Relaxed structures from a DFT study of Re on Sb's site in BiSbTe3 (P2/m)

They can include metastable forms and reference structures, such as a clean host or a free molecule. Learned potentials proposed many of the starting structures, and made any amorphous part.

A periodic cell (Bi10ReSb9Te30, charge +4), relaxed in r2SCAN+rVV10 with forces of up to 0.21 eV/Å left:
50
Lattice="-7.5259 8.6777 0.0044 5.0161 4.3389 10.3884 2.5098 8.6777 -10.3928" pbc="T T T"
Sb 1.277 10.848 -8.358
Bi -2.502 12.976 -8.362
Te 0.101 8.737 -6.623
Te 3.71 10.848 -6.602
Te 0.114 13.018 -6.644
Te -3.835 15.187 -6.595
Te -1.199 6.509 -3.815
Te -5.102 13.032 -3.653
Te -1.184 15.192 -3.738
Te 2.304 8.925 -3.463
Te -0.939 10.888 -3.483
Te 2.36 12.768 -3.489
Bi 5.088 12.989 -2.059
Sb 1.136 6.459 -2.017
Bi -2.568 8.6 -2.012
Sb -6.297 10.81 -2.02
Re 1.186 10.799 -1.955
Sb 1.28 15.138 -2.021
Bi -2.448 17.389 -2.027
Bi -2.544 13.111 -1.928
Te 0.143 8.894 -0.276
Te 3.469 10.844 -0.278
Te 0.177 12.809 -0.213
Te 0.014 4.377 -0.075
Te 0.045 17.376 -0.059
Te -3.757 6.528 -0.048
Te 3.736 6.516 -0.022
Te -3.759 10.83 -0.012
Te 3.785 15.203 -0.009
Te 0.01 21.662 0
Sb -1.239 10.854 1.939
Bi 2.48 4.346 2.01
Bi -5.041 8.708 2.026
Bi 2.474 8.743 2.03
Sb -1.273 15.212 1.969
Sb -1.247 6.468 2.086
Sb 6.362 10.896 2.101
Bi 2.49 13 2.053
Te -2.392 12.984 3.628
Te 5.098 8.601 3.666
Te -2.396 8.702 3.656
Te 1.178 15.179 3.725
Te 1.232 6.519 3.753
Te 1.191 10.836 3.777
Te 3.807 6.47 6.57
Te -3.69 10.843 6.606
Te -0.09 8.642 6.66
Te -0.044 13.046 6.666
Bi 2.5 8.626 8.306
Sb -1.247 10.814 8.356

A periodic cell (Bi10ReSb9Te30, charge +2), relaxed in r2SCAN+rVV10:
50
Lattice="-7.5259 8.6777 0.0044 5.0161 4.3389 10.3884 2.5098 8.6777 -10.3928" pbc="T T T"
Te -5 17.344 -10.372
Bi -2.511 13.014 -8.42
Sb 1.294 10.891 -8.337
Te 0.109 13.046 -6.672
Te 0.075 8.733 -6.615
Te 3.73 10.859 -6.58
Te -3.821 15.207 -6.603
Te -1.191 6.498 -3.795
Te -5.117 13.045 -3.68
Te -1.195 15.238 -3.737
Te 2.269 8.93 -3.464
Te -0.966 10.896 -3.454
Te 2.331 12.8 -3.404
Bi -2.506 8.656 -2.082
Bi 5.093 12.996 -2.056
Sb 1.187 6.499 -1.974
Sb -6.264 10.832 -2.009
Bi -2.507 13.079 -2.022
Bi -2.509 17.388 -2.036
Re 1.268 10.867 -1.933
Sb 1.229 15.219 -1.936
Te 0.15 8.927 -0.241
Te 3.457 10.868 -0.23
Te 0.165 12.8 -0.23
Te 0.009 4.343 -0.035
Te -3.76 6.528 -0.008
Te 3.761 6.51 0.015
Te -3.754 10.843 -0.021
Te 3.773 15.205 0.018
Te 0.018 17.352 -0.025
Bi 2.505 4.355 2.025
Bi -5.027 8.718 2.016
Bi 2.522 8.711 1.971
Sb -1.208 10.861 1.957
Sb -1.249 15.214 2.05
Sb -1.22 6.491 2.082
Sb 6.347 10.94 2.147
Bi 2.493 13.024 2.055
Te 1.236 6.528 3.746
Te 5.118 8.623 3.699
Te -2.388 8.695 3.657
Te 1.211 10.828 3.744
Te -2.399 12.976 3.664
Te 1.214 15.195 3.747
Te 3.795 6.482 6.594
Te -3.718 10.851 6.62
Te -0.101 8.669 6.718
Te -0.061 13.041 6.664
Bi 2.507 8.649 8.336
Sb -1.239 10.861 8.4

A periodic cell (Bi10ReSb9Te30, charge +2, atomic moments summing to 1.9 μB), relaxed in r2SCAN+rVV10:
50
Lattice="-7.5259 8.6777 0.0044 5.0161 4.3389 10.3884 2.5098 8.6777 -10.3928" pbc="T T T"
Sb 1.294 10.877 -8.387
Bi -2.527 13.005 -8.422
Te 0.094 13.028 -6.705
Te 0.073 8.716 -6.65
Te 3.714 10.846 -6.607
Te -3.826 15.193 -6.599
Te -1.204 6.497 -3.804
Te -1.185 15.198 -3.762
Te -5.098 13.037 -3.701
Te 2.288 8.895 -3.477
Te -0.971 10.854 -3.505
Te 2.343 12.798 -3.457
Bi -2.521 8.641 -2.064
Bi 5.07 12.986 -2.07
Bi -2.497 17.363 -2.061
Sb 1.191 6.493 -2.007
Sb -6.272 10.829 -2.025
Bi -2.502 13.049 -2.031
Sb 1.251 15.174 -1.986
Re 1.244 10.851 -1.892
Te 0.131 8.893 -0.233
Te 3.497 10.848 -0.235
Te 0.146 12.804 -0.198
Te 0.006 4.333 -0.033
Te -3.755 6.517 -0.023
Te 3.742 6.496 -0.013
Te -3.763 10.83 -0.013
Te 3.766 15.194 0.005
Te 0.009 17.344 -0.027
Te 0.002 21.674 -0.004
Bi 2.496 4.347 2.017
Bi -5.032 8.707 2.023
Bi 2.492 8.694 1.995
Sb -1.226 10.851 1.958
Bi 2.499 13.005 2.035
Sb -1.264 15.212 2.013
Sb -1.245 6.481 2.073
Sb 6.354 10.917 2.124
Te 1.23 6.515 3.746
Te 5.105 8.613 3.687
Te -2.41 8.677 3.665
Te -2.408 12.976 3.659
Te 1.203 15.175 3.711
Te 1.206 10.829 3.752
Te 3.807 6.488 6.588
Te -3.707 10.842 6.611
Te -0.092 8.661 6.688
Te -0.069 13.029 6.659
Bi 2.515 8.643 8.324
Sb -1.244 10.829 8.383

A periodic cell (Bi10ReSb9Te30, atomic moments summing to 1.7 μB), relaxed in r2SCAN+rVV10:
50
Lattice="-7.5259 8.6777 0.0044 5.0161 4.3389 10.3884 2.5098 8.6777 -10.3928" pbc="T T T"
Sb 1.295 10.87 -8.424
Bi -2.532 13.02 -8.435
Te 0.067 8.683 -6.688
Te 0.097 13.029 -6.734
Te 3.726 10.852 -6.626
Te -3.845 15.203 -6.638
Te -1.193 6.504 -3.794
Te -1.215 15.185 -3.762
Te -5.086 13.043 -3.7
Te 2.287 8.893 -3.461
Te -0.953 10.868 -3.469
Te 2.304 12.785 -3.419
Bi -2.506 8.659 -2.082
Bi 5.046 12.988 -2.079
Sb 1.237 6.514 -2.009
Sb -6.276 10.841 -2.018
Bi -2.49 13.038 -2.014
Sb 1.25 15.168 -2
Bi -2.521 17.348 -2.046
Re 1.247 10.84 -1.848
Te 0.125 8.889 -0.192
Te 3.511 10.849 -0.179
Te 0.135 12.802 -0.192
Te -0.004 4.309 -0.016
Te -3.765 6.504 -0.015
Te 3.754 6.511 0.008
Te -3.768 10.83 -0.02
Te 3.767 15.194 -0.007
Te -0.008 17.357 -0.001
Sb -1.211 10.854 1.931
Bi 2.501 4.346 2.02
Sb -1.24 6.482 2.045
Bi -5.026 8.708 2.012
Bi 2.502 8.687 1.992
Sb 6.336 10.887 2.032
Bi 2.515 13.024 2.024
Sb -1.237 15.209 2.039
Te 1.21 6.493 3.75
Te 5.128 8.627 3.675
Te -2.403 8.654 3.656
Te 1.208 10.847 3.726
Te -2.412 12.989 3.667
Te 1.22 15.19 3.736
Te 3.787 6.49 6.592
Te -3.728 10.827 6.615
Te -0.086 8.666 6.687
Te -0.079 13.031 6.665
Bi 2.526 8.661 8.334
Sb -1.254 10.824 8.389
Te -2.502 13.007 10.391

A periodic cell (Bi10ReSb9Te30, charge -2), relaxed in r2SCAN+rVV10 with forces of up to 0.12 eV/Å left:
50
Lattice="-7.5259 8.6777 0.0044 5.0161 4.3389 10.3884 2.5098 8.6777 -10.3928" pbc="T T T"
Sb 1.294 10.895 -8.461
Bi -2.557 13.028 -8.428
Te 0.084 8.653 -6.675
Te 0.103 12.999 -6.729
Te 3.739 10.853 -6.601
Te -3.878 15.199 -6.624
Te -1.185 6.515 -3.771
Te -1.222 15.148 -3.793
Te -5.074 13.044 -3.691
Te 2.277 8.949 -3.42
Te -0.924 10.862 -3.411
Te 2.289 12.736 -3.448
Bi 5.035 13.009 -2.105
Sb 1.323 15.163 -2.081
Bi -2.495 17.316 -2.091
Sb 1.277 6.508 -2.001
Bi -2.506 8.67 -2.046
Sb -6.245 10.866 -1.994
Bi -2.47 13.035 -1.989
Re 1.279 10.854 -1.878
Te 0.148 8.917 -0.217
Te 3.533 10.833 -0.159
Te 0.124 12.755 -0.171
Te 0.008 4.295 0.022
Te -3.767 6.492 0.019
Te 3.762 6.525 0.044
Te -7.518 8.671 0.007
Te -3.768 10.836 0.01
Te 3.774 15.179 0.003
Te 0.007 17.372 0.022
Sb -1.163 10.88 1.901
Bi -5.036 8.705 2.049
Bi 2.511 8.685 1.972
Sb 6.324 10.86 1.971
Bi 2.579 13.004 2.021
Sb -1.183 15.207 2.034
Bi 2.519 4.371 2.069
Sb -1.266 6.504 2.091
Te -2.435 8.604 3.703
Te 5.143 8.625 3.655
Te 1.219 10.855 3.732
Te -2.364 13.022 3.673
Te 1.193 6.482 3.792
Te 1.261 15.184 3.764
Te 3.788 6.512 6.604
Te -3.721 10.828 6.606
Te -0.071 8.661 6.699
Te -0.078 13.042 6.687
Bi 2.566 8.689 8.371
Sb -1.257 10.841 8.424

A periodic cell (Bi10ReSb9Te30, charge -1, atomic moments summing to 0.9 μB), relaxed in r2SCAN+rVV10 with forces of up to 0.13 eV/Å left:
50
Lattice="-7.5259 8.6777 0.0044 5.0161 4.3389 10.3884 2.5098 8.6777 -10.3928" pbc="T T T"
Sb 1.302 10.904 -8.449
Bi -2.556 13.029 -8.439
Te 0.071 8.67 -6.684
Te 0.107 13.022 -6.736
Te 3.73 10.859 -6.624
Te -3.869 15.213 -6.638
Te -1.193 6.512 -3.802
Te -1.207 15.17 -3.793
Te -5.075 13.051 -3.716
Te -0.952 10.863 -3.461
Te 2.286 8.921 -3.422
Te 2.315 12.786 -3.434
Bi -2.506 8.662 -2.081
Bi 5.048 12.994 -2.082
Bi -2.5 17.338 -2.075
Sb 1.251 6.496 -2.038
Sb -6.266 10.849 -2.007
Bi -2.479 13.042 -2.026
Sb 1.267 15.17 -2.043
Re 1.257 10.854 -1.899
Te 0.139 8.909 -0.221
Te 3.522 10.841 -0.2
Te 0.131 12.784 -0.195
Te -0.007 4.296 -0.001
Te -3.764 6.507 -0.009
Te 3.748 6.523 0.014
Te -7.513 8.672 -0.004
Te -3.769 10.836 -0.019
Te 3.771 15.198 -0.012
Te -0.002 17.374 0.015
Sb -1.182 10.867 1.898
Bi 2.514 4.363 2.027
Bi -5.027 8.715 2.019
Bi 2.504 8.689 1.962
Sb 6.316 10.884 2.016
Bi 2.551 13.02 1.992
Sb -1.221 15.202 2.014
Sb -1.253 6.497 2.061
Te -2.417 8.635 3.667
Te 5.133 8.618 3.654
Te 1.206 10.864 3.705
Te -2.405 13.016 3.66
Te 1.23 15.183 3.724
Te 1.208 6.504 3.751
Te 3.794 6.503 6.595
Te -3.722 10.829 6.605
Te -0.077 8.665 6.679
Te -0.079 13.035 6.669
Bi 2.545 8.676 8.34
Sb -1.256 10.824 8.397

A periodic cell (Bi10ReSb9Te30, charge +1, atomic moments summing to 2.6 μB), relaxed in r2SCAN+rVV10:
50
Lattice="-7.5259 8.6777 0.0044 5.0161 4.3389 10.3884 2.5098 8.6777 -10.3928" pbc="T T T"
Te -5.011 17.352 -10.382
Sb 1.302 10.884 -8.416
Bi -2.525 13.027 -8.416
Te 0.076 8.714 -6.682
Te 0.101 13.048 -6.726
Te 3.727 10.867 -6.627
Te -3.839 15.217 -6.619
Te -1.191 6.515 -3.774
Te -5.082 13.049 -3.682
Te -1.207 15.196 -3.75
Te 2.297 8.914 -3.464
Te -0.947 10.867 -3.483
Te 2.325 12.8 -3.434
Bi 5.057 13.005 -2.056
Sb 1.23 6.532 -1.991
Bi -2.514 8.663 -2.048
Sb -6.27 10.853 -2.01
Bi -2.493 13.05 -2.004
Sb 1.256 15.176 -1.983
Bi -2.504 17.363 -2.042
Re 1.248 10.855 -1.813
Te 0.122 8.898 -0.185
Te 3.521 10.861 -0.184
Te 0.14 12.821 -0.166
Te 0.005 4.345 -0.018
Te -3.75 6.526 -0.011
Te 3.764 6.522 0.007
Te -3.761 10.845 -0.004
Te 3.765 15.205 0.007
Te 0.006 17.369 -0.012
Bi 2.501 4.36 2.016
Bi -5.013 8.725 2.025
Bi 2.493 8.694 2.025
Sb -1.217 10.865 1.983
Bi 2.51 13.033 2.04
Sb -1.249 15.236 2.045
Sb -1.24 6.494 2.057
Sb 6.347 10.918 2.066
Te 5.111 8.644 3.692
Te -2.407 8.675 3.681
Te -2.407 13.004 3.673
Te 1.231 15.205 3.74
Te 1.22 6.51 3.764
Te 1.218 10.851 3.76
Te 3.801 6.502 6.605
Te -3.711 10.849 6.632
Te -0.084 8.671 6.701
Te -0.07 13.046 6.679
Bi 2.525 8.667 8.34
Sb -1.25 10.835 8.397

A periodic cell (Bi10ReSb9Te30, charge +3, atomic moments summing to 1.1 μB), relaxed in r2SCAN+rVV10:
50
Lattice="-7.5259 8.6777 0.0044 5.0161 4.3389 10.3884 2.5098 8.6777 -10.3928" pbc="T T T"
Bi -2.512 13.004 -8.407
Sb 1.285 10.855 -8.346
Te 0.1 13.032 -6.683
Te 0.079 8.716 -6.641
Te 3.72 10.838 -6.595
Te -3.821 15.197 -6.597
Te -1.2 6.495 -3.806
Te -1.195 15.221 -3.757
Te -5.12 13.026 -3.685
Te 2.289 8.919 -3.477
Te -0.97 10.865 -3.507
Te 2.341 12.794 -3.454
Bi -2.526 8.647 -2.074
Bi 5.071 12.983 -2.064
Sb 1.169 6.474 -2.004
Sb -6.291 10.806 -2.029
Bi -2.513 13.061 -2.026
Sb 1.252 15.172 -1.99
Bi -2.495 17.377 -2.049
Re 1.238 10.838 -1.909
Te 0.136 8.908 -0.26
Te 3.478 10.854 -0.233
Te 0.163 12.802 -0.223
Te 0.012 4.368 -0.068
Te -3.745 6.519 -0.025
Te 3.748 6.497 -0.015
Te -3.76 10.833 -0.027
Te 3.769 15.197 0.002
Te 0.029 17.339 -0.047
Te 0.003 21.664 0.002
Bi 2.492 4.351 2.012
Bi -5.029 8.705 2.011
Bi 2.497 8.699 2.002
Sb -1.228 10.851 1.959
Bi 2.493 13.004 2.04
Sb -1.26 15.212 2.022
Sb -1.234 6.471 2.081
Sb 6.359 10.908 2.131
Te 5.098 8.605 3.693
Te -2.394 8.698 3.654
Te -2.403 12.962 3.653
Te 1.202 15.18 3.724
Te 1.236 6.51 3.753
Te 1.201 10.824 3.754
Te 3.798 6.476 6.578
Te -3.701 10.843 6.615
Te -0.095 8.654 6.686
Te -0.073 13.032 6.654
Bi 2.502 8.639 8.318
Sb -1.241 10.828 8.379

A periodic cell (Bi20ReSb19Te60, charge +2, atomic moments summing to 1.9 μB), relaxed in r2SCAN+rVV10:
100
Lattice="10.0357 4.3389 -10.3972 -2.5098 13.0166 10.3928 12.5419 4.3389 10.384" pbc="T T T"
Te 10.038 4.344 -10.37
Te 7.588 4.35 -6.659
Te 11.213 6.527 -6.599
Te 13.868 6.534 -3.745
Te 6.576 6.522 -3.465
Te 9.825 4.589 -3.435
Te 9.849 8.464 -3.416
Bi 5.014 4.325 -1.997
Sb 16.3 6.525 -1.989
Bi 12.577 8.676 -2.005
Sb 8.743 10.853 -1.967
Re 8.769 6.53 -1.819
Te 7.658 4.564 -0.185
Te 11.03 6.513 -0.183
Te 7.639 8.464 -0.173
Te 3.756 2.174 0.013
Te 3.755 6.518 0.015
Te 15.048 8.693 0.023
Te 11.283 10.864 0.026
Te 18.815 10.86 0.018
Te 7.529 13.027 0.023
Te 15.05 13.035 0.021
Te 11.283 15.205 0.02
Bi 10.029 4.35 2.036
Bi 2.483 4.355 2.043
Sb 6.283 6.517 2.004
Bi 2.481 8.681 2.043
Bi 10.022 8.687 2.03
Bi 17.575 8.724 2.02
Sb 13.817 10.871 2.005
Sb 21.339 10.873 2.036
Bi 10.036 13.034 2.034
Sb 6.293 15.232 2.012
Sb 13.829 15.189 1.984
Bi 9.996 17.375 2.048
Sb 13.836 6.535 2.086
Sb 6.274 10.888 2.062
Bi 17.56 13.041 2.056
Te 5.089 4.353 3.692
Te 16.224 6.511 3.736
Te 5.089 8.664 3.691
Te 12.59 8.69 3.711
Te 5.078 12.987 3.683
Te 12.626 13.042 3.7
Te 20.147 13.017 3.722
Te 12.633 17.416 3.672
Te 1.181 6.508 3.773
Te 8.714 6.517 3.754
Te 8.724 10.848 3.764
Te 16.249 10.854 3.756
Te 8.7 15.206 3.772
Te 16.242 15.212 3.757
Te 11.348 10.863 6.644
Te 11.331 15.212 6.635
Te 18.873 15.205 6.649
Te 7.455 4.365 6.714
Te 3.822 6.514 6.663
Te 11.347 6.524 6.653
Te -0.089 8.656 6.734
Te 7.45 8.683 6.713
Te 14.983 8.703 6.719
Te 3.814 10.839 6.654
Te 7.443 13.049 6.712
Te 14.974 13.025 6.711
Te 3.81 15.186 6.655
Te 14.978 17.383 6.713
Bi 10.033 4.35 8.365
Sb 6.261 6.508 8.413
Sb 13.781 6.524 8.406
Bi 2.507 8.675 8.381
Bi 10.038 8.693 8.361
Sb -1.277 10.858 8.418
Sb 6.249 10.853 8.4
Sb 13.773 10.859 8.414
Bi 2.504 13.01 8.374
Bi 10.027 13.029 8.363
Bi 17.546 13.041 8.366
Sb 6.227 15.198 8.414
Sb 13.768 15.206 8.398
Bi 10.051 17.371 8.365
Bi 17.561 17.377 8.364
Te 12.533 8.684 10.409
Te 8.775 10.861 10.399
Te 5.019 13.038 10.385
Te 12.531 13.03 10.405
Te 8.777 15.204 10.394
Te 16.3 15.195 10.4
Te 12.523 17.369 10.393
Te 16.304 19.537 10.397
Sb 11.294 10.858 12.414
Bi 7.523 13.033 12.415
Sb 3.765 15.185 12.435
Sb 11.288 15.187 12.391
Bi 15.02 17.344 12.376
Te 10.093 13.02 14.094
Te 6.211 15.208 14.145
Te 13.719 15.194 14.139
Te 10.085 17.357 14.095
Te 8.835 15.207 17.044
Te 12.458 17.368 17.106

A periodic cell (Bi20ReSb19Te60, charge -1, atomic moments summing to 0.9 μB), relaxed in r2SCAN+rVV10:
100
Lattice="10.0357 4.3389 -10.3972 -2.5098 13.0166 10.3928 12.5419 4.3389 10.384" pbc="T T T"
Te 10.032 4.343 -10.376
Te 7.58 4.344 -6.667
Te 11.213 6.521 -6.606
Te 13.85 6.535 -3.758
Te 6.621 6.51 -3.477
Te 9.815 4.622 -3.433
Te 9.818 8.444 -3.421
Bi 5.043 4.353 -2.03
Sb 16.281 6.518 -1.977
Bi 12.538 8.672 -2.026
Sb 8.776 10.844 -1.987
Re 8.785 6.516 -1.833
Te 7.66 4.535 -0.206
Te 11.03 6.494 -0.185
Te 7.668 8.466 -0.201
Te 3.76 2.168 0.005
Te 3.759 6.509 0.004
Te 15.047 8.694 0.009
Te 11.293 10.863 0.025
Te 18.811 10.858 0.008
Te 7.52 13.039 0.034
Te 15.058 13.032 0.015
Te 11.28 15.196 0.014
Sb 6.329 6.507 1.906
Sb 13.838 15.216 1.941
Bi 2.494 4.345 2.034
Bi 10.021 4.354 1.998
Sb 13.848 6.522 2.04
Bi 2.502 8.668 2.044
Bi 10.017 8.667 1.993
Bi 17.566 8.695 2.024
Sb 21.325 10.843 2.032
Sb 13.812 10.866 2.001
Sb 6.309 15.177 1.973
Bi 10.008 17.387 2.04
Sb 6.28 10.862 2.059
Bi 10.035 13.034 2.057
Bi 17.56 13.024 2.06
Te 5.107 4.359 3.652
Te 8.703 6.495 3.728
Te 16.216 6.504 3.728
Te 5.101 8.641 3.669
Te 12.604 8.655 3.665
Te 8.709 10.82 3.74
Te 5.085 12.972 3.666
Te 12.614 13.019 3.694
Te 20.147 13.013 3.718
Te 16.231 15.192 3.75
Te 12.626 17.389 3.669
Te 1.184 6.49 3.768
Te 16.258 10.847 3.757
Te 8.694 15.209 3.767
Te 11.35 6.516 6.644
Te 3.833 10.849 6.649
Te 11.359 10.849 6.638
Te 3.837 15.2 6.643
Te 11.338 15.193 6.61
Te 18.89 15.201 6.648
Te 7.45 4.355 6.723
Te 3.807 6.516 6.66
Te -0.057 8.672 6.716
Te 7.453 8.696 6.714
Te 14.992 8.702 6.701
Te 7.473 13.047 6.682
Te 14.991 13.011 6.683
Te 14.988 17.377 6.723
Bi 17.58 13.011 8.343
Bi 10.032 17.357 8.325
Bi 10.034 4.347 8.374
Sb 6.252 6.515 8.415
Sb 13.794 6.521 8.397
Bi 2.511 8.681 8.384
Bi 10.046 8.687 8.362
Sb -1.269 10.841 8.424
Sb 13.793 10.849 8.398
Sb 6.262 10.871 8.403
Bi 2.522 13.021 8.368
Bi 10.047 13.024 8.352
Sb 6.289 15.205 8.354
Sb 13.784 15.186 8.393
Bi 17.573 17.358 8.381
Te 12.535 8.678 10.396
Te 8.785 10.854 10.394
Te 5.013 13.016 10.404
Te 12.539 13.012 10.389
Te 8.789 15.183 10.386
Te 16.29 15.186 10.399
Te 12.536 17.347 10.389
Te 16.294 19.533 10.391
Sb 11.299 10.841 12.4
Bi 7.521 13.021 12.412
Sb 3.768 15.184 12.419
Sb 11.298 15.184 12.365
Bi 15.015 17.318 12.373
Te 10.099 13.01 14.08
Te 6.207 15.194 14.126
Te 13.723 15.172 14.146
Te 10.091 17.345 14.056
Te 8.837 15.197 17.051
Te 12.471 17.37 17.104

A periodic cell (Bi20ReSb19Te60, charge +1, atomic moments summing to 2.6 μB), relaxed in r2SCAN+rVV10:
100
Lattice="10.0357 4.3389 -10.3972 -2.5098 13.0166 10.3928 12.5419 4.3389 10.384" pbc="T T T"
Te 7.606 4.344 -6.705
Te 11.222 6.524 -6.635
Te 13.869 6.523 -3.767
Te 6.599 6.513 -3.5
Te 9.841 4.591 -3.448
Te 9.84 8.452 -3.438
Bi 5.025 4.34 -2.028
Sb 16.304 6.514 -2.014
Bi 12.567 8.68 -2.025
Sb 8.764 10.85 -1.994
Re 8.774 6.52 -1.801
Te 7.652 4.551 -0.188
Te 11.043 6.519 -0.179
Te 7.651 8.478 -0.18
Te 3.774 2.179 -0.018
Te 3.764 6.514 -0.002
Te 15.051 8.683 -0.004
Te 11.296 10.864 0.011
Te 7.531 13.02 -0.005
Bi 2.483 4.348 2.018
Bi 10.034 4.351 2.03
Sb 6.294 6.519 1.988
Bi 2.478 8.671 2.031
Bi 10.034 8.691 2.03
Bi 17.575 8.71 2
Sb 6.274 10.892 2.044
Sb 13.824 10.87 1.983
Sb 21.341 10.87 2
Bi 10.037 13.041 2.018
Bi 17.562 13.031 2.033
Sb 6.306 15.217 1.965
Sb 13.834 15.185 1.954
Bi 10.004 17.374 2.013
Sb 13.855 6.52 2.066
Te 5.098 4.365 3.666
Te 16.228 6.512 3.736
Te 5.096 8.672 3.671
Te 12.612 8.698 3.694
Te 16.256 10.857 3.748
Te 5.086 13.004 3.672
Te 20.145 13.026 3.703
Te 12.622 13.057 3.68
Te 16.241 15.208 3.742
Te 12.622 17.401 3.673
Te 1.174 6.502 3.765
Te 8.719 6.526 3.755
Te 8.726 10.863 3.75
Te 8.708 15.222 3.751
Te 3.814 6.498 6.629
Te 11.364 6.518 6.616
Te 3.828 10.837 6.619
Te 11.367 10.866 6.617
Te 3.836 15.194 6.623
Te 11.352 15.207 6.616
Te 18.893 15.185 6.623
Te 7.46 4.343 6.688
Te -0.07 8.649 6.692
Te 7.459 8.684 6.689
Te 14.994 8.687 6.676
Te 7.464 13.047 6.687
Te 14.997 13.011 6.678
Te 14.992 17.357 6.684
Bi 10.046 4.352 8.339
Bi 10.052 8.7 8.331
Bi 2.519 13.021 8.337
Bi 10.044 13.034 8.347
Bi 17.57 13.028 8.343
Bi 10.052 17.376 8.347
Bi 17.578 17.365 8.342
Sb 6.261 6.508 8.383
Sb 13.795 6.523 8.366
Bi 2.514 8.681 8.353
Sb -1.262 10.847 8.388
Sb 6.261 10.866 8.377
Sb 13.794 10.858 8.382
Sb 6.256 15.206 8.393
Sb 13.79 15.198 8.382
Te 12.546 4.342 10.379
Te 8.782 6.522 10.381
Te 5.025 8.697 10.392
Te 12.544 8.683 10.376
Te 1.261 10.862 10.384
Te 8.785 10.861 10.377
Te 5.023 13.037 10.372
Te 12.543 13.025 10.382
Te 8.785 15.202 10.382
Te 16.305 15.183 10.379
Te 12.538 17.363 10.377
Te 16.308 19.527 10.372
Sb 11.298 10.851 12.389
Bi 7.525 13.022 12.4
Sb 3.758 15.158 12.426
Sb 11.299 15.181 12.37
Bi 15.029 17.335 12.368
Te 10.104 13.032 14.074
Te 6.215 15.209 14.134
Te 13.725 15.199 14.136
Te 10.097 17.364 14.086
Te 8.853 15.189 17.017
Te 12.472 17.348 17.065

A periodic cell (Bi20ReSb19Te60, atomic moments summing to 1.8 μB), relaxed in r2SCAN+rVV10:
100
Lattice="10.0357 4.3389 -10.3972 -2.5098 13.0166 10.3928 12.5419 4.3389 10.384" pbc="T T T"
Te 10.036 4.344 -10.383
Te 7.596 4.355 -6.688
Te 11.215 6.522 -6.612
Te 13.861 6.522 -3.754
Te 6.606 6.512 -3.492
Te 9.828 4.593 -3.44
Te 9.828 8.437 -3.417
Bi 5.047 4.344 -2.011
Sb 16.296 6.514 -1.99
Bi 12.551 8.68 -2.02
Sb 8.78 10.838 -1.996
Re 8.786 6.508 -1.796
Te 7.661 4.544 -0.183
Te 11.045 6.512 -0.169
Te 7.662 8.472 -0.183
Te 3.773 2.177 0.002
Te 3.763 6.51 0.012
Te 15.045 8.682 0.004
Te 11.29 10.861 0.02
Te 7.521 13.037 0.027
Te 15.058 13.032 0.012
Te 11.287 15.195 0.008
Bi 2.488 4.337 2.036
Bi 10.023 4.344 2.026
Sb 6.303 6.506 1.954
Bi 2.489 8.665 2.046
Bi 10.021 8.683 2.025
Bi 17.575 8.706 2.017
Sb 13.814 10.874 1.996
Sb 21.333 10.852 2.022
Bi 10.037 13.038 2.041
Bi 17.56 13.028 2.049
Sb 6.31 15.188 1.96
Sb 13.837 15.205 1.953
Bi 10.002 17.377 2.03
Sb 13.849 6.52 2.061
Sb 6.275 10.87 2.06
Te 5.094 4.344 3.677
Te 8.706 6.512 3.746
Te 16.226 6.509 3.738
Te 5.1 8.678 3.68
Te 12.602 8.682 3.692
Te 5.088 12.997 3.674
Te 12.615 13.033 3.693
Te 20.142 13.028 3.716
Te 12.622 17.402 3.679
Te 1.178 6.498 3.776
Te 8.72 10.848 3.762
Te 16.252 10.861 3.758
Te 8.702 15.222 3.763
Te 16.238 15.207 3.755
Te 3.814 6.501 6.642
Te 11.362 6.508 6.639
Te 3.832 10.843 6.641
Te 11.367 10.851 6.632
Te 3.843 15.191 6.64
Te 11.348 15.199 6.624
Te 18.894 15.183 6.639
Te 7.456 4.343 6.711
Te -0.054 8.653 6.696
Te 7.457 8.68 6.71
Te 14.999 8.687 6.701
Te 7.476 13.037 6.683
Te 15.001 13.006 6.698
Te 14.994 17.36 6.708
Bi 10.033 17.368 8.347
Bi 10.046 4.345 8.361
Sb 6.257 6.508 8.404
Sb 13.799 6.516 8.391
Bi 2.515 8.68 8.367
Bi 10.053 8.692 8.352
Sb -1.263 10.829 8.413
Sb 13.795 10.85 8.398
Sb 6.263 10.871 8.397
Bi 2.525 13.021 8.362
Bi 10.048 13.026 8.356
Bi 17.587 13.016 8.36
Sb 6.279 15.203 8.382
Sb 13.792 15.192 8.398
Bi 17.585 17.356 8.367
Te 8.779 6.521 10.398
Te 12.542 8.679 10.393
Te 8.784 10.856 10.39
Te 5.012 13.013 10.407
Te 12.544 13.02 10.395
Te 8.785 15.19 10.39
Te 16.303 15.18 10.393
Te 12.534 17.355 10.386
Te 16.302 19.531 10.388
Sb 11.299 10.842 12.4
Bi 7.518 13.018 12.413
Sb 3.76 15.169 12.44
Sb 11.296 15.176 12.375
Bi 15.026 17.328 12.369
Te 10.099 13.026 14.084
Te 6.211 15.205 14.148
Te 13.726 15.197 14.139
Te 10.091 17.359 14.082
Te 8.851 15.18 17.037
Te 12.475 17.346 17.098
